Simulation summary

r2SCAN+rVV10 gives CdH₁₀C₈O₁₂ (No. 2) a conduction-band effective mass along a of 1.1 m_0 and an electron effective mass m* along a direction tilted 6° from the reciprocal axis b* of 43 m_0.